| Formula | System | Theory | Remark | Result |
|---|---|---|---|---|
| unmodified NiAl (110) surface | ordered monolayer of the alkyne C14H26 (R-C≡CH → RCC* + ½ H2, R = dodecyl) | BEEF-vdW on rev-vdW-DF2 geometries | not checked against measurements; a small difference, which magnifies errors | reaction energy per added molecule (on going from 3.46 to 4.33 per nm², negative if favourable) -2.8 eV |
| bare tetragonal SrTiO3(001), SrO-ended | ordered monolayer of the sulfonic acid C8H18O3S (R-SO3H → RSO3* + H*, R = octyl, H* on a surface anion) | r2SCAN+rVV10 on rev-vdW-DF2 geometries | not checked against measurements; a small difference, which magnifies errors | reaction energy per added molecule (on going from 2.20 to 3.30 per nm², negative if favourable) -3.4 eV; reaction energy per added molecule (on going from 3.30 to 4.95 per nm², negative if favourable) -2.7 eV |
| OH-saturated 4H-SiC(0001), each outermost Si carrying one OH | ordered monolayer of the aminosilane C15H35NSi (O-H* + R-SiMe2(NMe2) → O-SiMe2R* + HNMe2, R = undecyl) | optB88-vdW on rev-vdW-DF2 geometries | not checked against measurements; on the hexagonally stacked one of this polytype's two terraces; a small difference, which magnifies errors | reaction energy per added molecule (on going from 2.04 to 2.44 per nm², negative if favourable) -0.5 eV |
| bare Ta(110) substrate | ordered monolayer of the sulfonic acid C6H6O3S (R-SO3H → RSO3* + ½ H2, R = phenyl) | r2SCAN+rVV10 on rev-vdW-DF2 geometries | not checked against measurements; a small difference, which magnifies errors; at one density or more, a packing with broken molecules is lower, so the layer may not last | reaction energy per added molecule (on going from 4.35 to 5.21 per nm², negative if favourable) -0.3 eV |
| clean α-Al2O3(1-102) surface | ordered monolayer of the phosphonic acid C4H11O3P (R-PO(OH)2 → RPO3H* + H*, R = butyl, H* on a surface anion) | BEEF-vdW on rev-vdW-DF2 geometries | not checked against measurements; a small difference, which magnifies errors; at one density or more, protons moved, so the layer isn't quite the equation's product | reaction energy per added molecule (on going from 2.74 to 4.11 per nm², negative if favourable) -3.5 eV |
| unmodified GaN (10-10) surface | ordered monolayer of the phosphonic acid C11H25O3P (R-PO(OH)2 → RPO3H* + H*, R = undecyl, H* on a surface anion) | optB88-vdW on rev-vdW-DF2 geometries | not checked against measurements; a small difference, which magnifies errors; at one density or more, protons moved, so the layer isn't quite the equation's product | reaction energy per added molecule (on going from 2.43 to 3.04 per nm², negative if favourable) -6.8 eV; reaction energy per added molecule (on going from 3.04 to 4.06 per nm², negative if favourable) -3.2 eV |
| bare W(110) substrate | ordered monolayer of the alkyne C20H38 (R-C≡CH → RCC* + ½ H2, R = octadecyl) | r2SCAN+rVV10 on rev-vdW-DF2 geometries | not checked against measurements; a small difference, which magnifies errors | reaction energy per added molecule (on going from 3.54 to 4.04 per nm², negative if favourable) -4.7 eV; reaction energy per added molecule (on going from 4.04 to 4.72 per nm², negative if favourable) -5.4 eV |
| bare WC(0001), ending in W | ordered monolayer of the phosphonic acid C4H11O3P (R-PO(OH)2 → RPO3H* + ½ H2, R = butyl) | optB88-vdW on rev-vdW-DF2 geometries | not checked against measurements; a small difference, which magnifies errors | reaction energy per added molecule (on going from 3.42 to 3.90 per nm², negative if favourable) -4.3 eV; reaction energy per added molecule (on going from 3.90 to 4.55 per nm², negative if favourable) -4.5 eV |
| unmodified MgO (100) surface | ordered monolayer of the amine C6H7N (R-NH2 → RNH2*, R = phenyl) | rev-vdW-DF2 | not checked against measurements; a small difference, which magnifies errors; at one density or more, not every molecule is bonded to the surface | reaction energy per added molecule (on going from 3.79 to 4.55 per nm², negative if favourable) -0.7 eV |
| unmodified TiN (100) surface | ordered monolayer of the phosphonic acid C7H9O3P (R-PO(OH)2 → RPO3H* + ½ H2, R = benzyl) | optB88-vdW on rev-vdW-DF2 geometries | not checked against measurements; a small difference, which magnifies errors | reaction energy per added molecule (on going from 3.20 to 3.74 per nm², negative if favourable) -4.5 eV; reaction energy per added molecule (on going from 3.74 to 4.48 per nm², negative if favourable) -3.4 eV |
| clean β-Mo2N-structure W2N(001), tetragonal phase | ordered monolayer of the thiol C4H10S (R-SH → RS* + ½ H2, R = butyl) | rev-vdW-DF2 | not checked against measurements; the uncoated surface has a lower, rebuilt form; a small difference, which magnifies errors | reaction energy per added molecule (on going from 3.64 to 5.46 per nm², negative if favourable) -2.5 eV |
| bare Ni(111) substrate | ordered monolayer of C6H6O (R-OH → RO* + ½ H2, R = phenyl) | rev-vdW-DF2 | not checked against measurements; a small difference, which magnifies errors; at one density or more, a ring has leant over, and binds through its carbons | reaction energy per added molecule (on going from 3.21 to 3.85 per nm², negative if favourable) -3.0 eV; reaction energy per added molecule (on going from 3.85 to 4.81 per nm², negative if favourable) 0.7 eV |